| Formula | Space group | Case | Method | Remark | Result |
|---|---|---|---|---|---|
| diamond cubic Si | #227 | complex formed by a carbon interstitial and substitutional gallium, charge 0, spin 1/2, about C2v symmetry, nucleus: Ga with 1 C at 1.92 Å and 2 Si at 2.32 Å, part of the defect, 1.92 Å from the atom with the most spin | DD-PBE0 on HSE06 geometries | the isotropic part lacks core polarization | Fermi contact term for ⁶⁹Ga -80.6 MHz; axial hyperfine coupling constant b of ⁶⁹Ga (with A∥ = a + 2b) 1.18 MHz |
| NbSi₂ | #180 | random distribution of niobium vacancies, concentration 17% on the niobium sublattice, 5.8 per 100 sites overall | DFT-PBEsol | - | RMS atomic displacement from lattice sites 0.11 Å; largest principal strain against the perfect crystal at equal volume (in any cell, uncertain by up to 2 points) 0.6 % |
| decomposition of surface-bound CHCHCHCCHCHO to surface-bound CHCHCHCCHCO and hydrogen adatom on Ir(111) | - | - | harmonic transition-state theory on rev-vdW-DF2 | this method missed its lab check on barriers | log10(k_f/s⁻¹) at 200 °C 11.4; log10(k_f/s⁻¹) at 300 °C 11.6; log10(k_f/s⁻¹) at 400 °C 11.8; log10 of the reverse rate constant in s⁻¹ at 300 °C, per site at unit coverages 6.6 |
| amorphous phase of In-Ga-Zn-O with 2:1:2 cation stoichiometry | - | Ga atom (bonded to 4 O; 3.80 Å from the defect) at interstitial H (charge -1; as H on metal; nearest metals Zn at 1.6 Å, Zn at 1.7 Å, Ga at 2.8 Å, Zn at 3.3 Å and Ga at 3.3 Å) | DFT-r2SCAN | not checked against measurements; a learned potential made the glass; usually not the lowest form at this charge; without the cell's charged background, about 0.2 eV higher per unit of positive charge; with the core hole its sign may differ | initial-state Ga 1s core-level binding energy shift relative to the Ga average in the defect-free film -0.23 eV; initial-state contribution to the Ga 1s binding energy shift, referenced to the same atom with no defect present 0.00 eV |
| amorphous ternary oxide containing gallium and zinc in a mole ratio of 5 to 1 | - | O atom (neighbours Ga at 1.93 Å (which has 5 O), Ga at 1.93 Å (4 O), Ga at 2.00 Å (5 O); 2.69 Å from the defect) at an O vacancy holding one H (charge +1; as H on metal; the missing O was bonded to 3 Ga; nearest metals Ga at 1.8 Å, Ga at 2.2 Å, Ga at 2.4 Å, Ga at 3.3 Å and Ga at 3.5 Å) | HSE06 ΔSCF on r2SCAN geometries | not checked against measurements; a learned potential made the glass; without the cell's charged background, about 0.2 eV higher per unit of positive charge | E_B(O 1s) − ⟨E_B(O 1s, defect-free film)⟩ 0.27 eV |
| gas-phase reaction SiH3Cl → SiH3 + Cl | - | - | a collision-limit estimate on ωB97M(2)//PBE0-D3(BJ) with Lindemann falloff | not checked against measurements | log k upper limit (base 10, k in s⁻¹) at 300 °C and 100 Pa N₂ -26.8 |
| transition state of the gas-phase silylation Ir(CH2CHCHCH2)Cp + SiH4 → Ir(CH2CHCHCH2)(SiH3) + CpH | - | step 2 of 2 on the singlet surface | ωB97X-D3(BJ) | - | absolute frequency of the imaginary mode 822 cm^-1; internuclear distance R(Ir–H) of the additional bond between the two reactant fragments 1.68 Å; order of the additional iridium-hydrogen bond between the two reacting species from Mayer analysis 0.49; net Hirshfeld charge on the first reactant moiety 0.11 e |
| Cl substituting for Sc at the coincidence interface of Al3Sc(111) with two sheets of graphene | - | 1 solute atom/0.87 nm², supercell matching 3:16 surface cells, rotation θ = 30°, ε(graphene) = 1.8%, 1.8% | rev-vdW-DF2 | not checked against measurements; an idealized interface, with no sites tried inside the graphene; the solute relaxes over 1 Å off that site | ΔE_seg for the lowest-energy segregation site, bulk Al₃Sc substitutional reference (negative = attractive) -2.23 eV |
| amorphous phase of In-Ga-Zn-O with 1:3:2 cation stoichiometry | - | Ga atom (bonded to 4 O; 3.61 Å from the defect) at an O vacancy holding one H (charge +1; as H on metal; the missing O was bonded to 1 In, 1 Ga and 2 Zn; nearest metals Ga at 1.8 Å, Zn at 1.9 Å, In at 2.4 Å, Zn at 2.6 Å and Ga at 3.6 Å) | LAK on r2SCAN geometries | such values missed their lab check; a learned potential made the glass | ⁷¹Ga quadrupole coupling C_Q (eQV_zz/h) 28.0 MHz |
| vacuum-separated HfO₂ (100) slab containing 6 cation planes and constructed from the antipolar orthorhombic structure (space group Pbca) | - | indexed with a = 10.0 Å, b = 5.2 Å, c = 5.0 Å, clean slab biaxially strained by -1.5% | one-shot HSE06 on r2SCAN+rVV10 orbitals and geometries | not checked against measurements; the k-mesh can miss a band edge | electron affinity (E_vac − bulk E_C), higher-E_vac face 2.77 eV; EA (bulk band edge, lower-vacuum-level surface) 2.42 eV |
| the gas-phase dissociative electron attachment e⁻ + ReO2 → ReO + O⁻ | - | - | PBE0-D3(BJ)//ωB97X-D3(BJ) | not checked against measurements; a ground state's spin is unsure; lacks the spin-orbit correction | thermodynamic threshold (T = 0 K) 5.50 eV |
| CH₂NH₂(ads) → CH₂(ads) + NH₂(ads) on mixed-terminated (Al/Sc) Al₃Sc(111) | - | - | rev-vdW-DF2 | this method missed its lab check | energy barrier for the surface reaction from the adsorbed initial state 1.16 eV |
| oxidative reaction between the HO₂⁻ ion and the Si–H bond of Si(GeH₃)(OH)₂–H (model cluster for SiGe) in aqueous medium | - | multistep oxidation in 1 M etchant with 3 extra explicit solvent waters | ωB97M-V/SMD//B3LYP-D4 | this method missed its lab check | gas-phase ΔE_el part of the activation Gibbs energy at 25 °C 74.9 kJ mol⁻¹; continuum solvation component of the Gibbs free energy barrier at 25 °C -7.2 kJ mol⁻¹; contribution of the zero-point energy change to the free energy of activation at 25 °C -7.5 kJ mol⁻¹; thermal enthalpy term in the activation free energy at 25 °C -0.9 kJ mol⁻¹; entropic contribution (−TΔS‡) to the Gibbs free energy of activation at 25 °C 2.3 kJ mol⁻¹ |
| amorphous Si₂N₂O functionalized with NH₂ at 1.7/nm², OH at 3.4/nm² and NH at 3.4/nm² | - | reaction GeH4 → GeH3* + H* (with the H going to the surface's N or O, opening one of the surface's Si-N bonds), 10 Pa gas pressure, 1.18 nm² cell | transition-state theory on r2SCAN+rVV10 | this method missed its lab check on sticking probabilities; an unconfirmed saddle; its edge-sharing tetrahedra may be unusually reactive; one patch of a glass that a learned potential made; the product can fall back, so it assumes a further step that takes 1 s; the slab has a lower form; with estimated vibrations | base-10 logarithm of the per-site net rate in s⁻¹ at 150 °C, assuming no competing reactions -17.1; base-10 logarithm of the per-site net rate in s⁻¹ at 250 °C, assuming no competing reactions -13.6; base-10 logarithm of the per-site net rate in s⁻¹ at 350 °C, assuming no competing reactions -11.6; base-10 logarithm of the per-site net rate in s⁻¹ at 450 °C, assuming no competing reactions -11.6 |
| wurtzite-type AlN with neodymium substituted on 16.7% of the cation sites | - | zero pressure, one Al₄₀Nd₈N₄₈ SQS | r2SCAN+rVV10 | - | mean Bader net atomic charge on aluminum 2.49 e; mean Bader net atomic charge on neodymium 1.85 e; mean Bader net atomic charge on nitrogen -2.38 e |
| gaseous CF3NF2 | - | name: pentafluoromethylamine | PBE0-D3(BJ)//ωB97X-D3(BJ) | not checked against measurements | adiabatic EA (large bond elongation in the anion) 1.70 eV; E(neutral) − E(anion) at the optimised anion geometry (strongly stretched) 4.39 eV |